First-principles data

| Compound | Symmetry | System | Theory | Calculated band gap E$_{g}$ [eV] |
|---|---|---|---|---|
| TaH2 | - | (111) film, about 10 Å thick, with N for the outermost H | MS-B86bl | 0.00 |
| tetragonal Mg$_{5}$Rh$_{4}$In | P4/mmm | - | HISS | 0.00 |
| tetragonal Ru$_{2}$Co$_{3}$Al$_{5}$ | P4/mmm | (110)-oriented surface, 8.2 Å film | mTASK | 0.00 |
| hexagonal Mg$_{3}$Y$_{3}$Cu$_{2}$Ga | P$\bar{6}$2m | (10$\bar{1}$0)-oriented surface, 19.3 Å film | HISS | 0.00 |
| tetragonal Zr$_{4}$PtGa$_{3}$ | P4/mmm | - | hybrid DFT (HSE06) | 0.00 |
| hexagonal Zr$_{2}$NiP$_{2}$ | P6$_{3}$/mmc | (10$\bar{1}$0)-oriented surface, 9.7 Å film | DFT (r2SCAN) | 0.00 |
| In2Se | - | (001) film, about 9 Å thick, with Ag for the outermost In | hybrid DFT (HSE06) | 0.00 |
| monoclinic CaMgAuIn | C2/m | (110)-oriented surface, 12.4 Å film | hybrid DFT (HSE06) | 0.00 |
| tetragonal Cd$_{2}$ZnSeTe$_{2}$ | I$\bar{4}$m2 | (100)-oriented surface, 8.8 Å film | hybrid DFT (HSE06) | 2.14 |
| tetragonal ordered Hf$_{0.5}$Ti$_{0.5}$PdGe$_{2}$ | P4mm | - | DFT (r2SCAN) | 0.00 |
| tetragonal SiTe$_{2}$ (silicon ditelluride) | P4$_{1}$2$_{1}$2 | - | DFT (r2SCAN) | 0.95 |
| rhombohedral Ir$_{2}$CuAl$_{4}$ | R$\bar{3}$m | (10$\bar{1}$1)-oriented surface, 10.8 Å film | HLE17 | 0.00 |
| RbTlCdSe2 | C2/m | (010) surface, 4.4 Å film | HISS | 2.95 |
| monoclinic YHOSe | P2$_{1}$/m | - | HISS | 3.46 |
| orthorhombic Cs$_{2}$MnSnTe$_{4}$ | Fddd | - | DFT (r2SCAN) | 0.72 |
| tetragonal ordered CdS$_{0.2}$Se$_{0.8}$ | I$\bar{4}$m2 | - | HISS | 1.96 |